HSE predicts that CuInS2(103) (I-42d) on top of CuAlSe2(103) (I-42d), fit 4 (remark: not checked against measurements) has a valence band step from CuAlSe2 to CuInS2 of -0.04 eV and a conduction band step from CuAlSe2 to CuInS2 of -1.15 eV.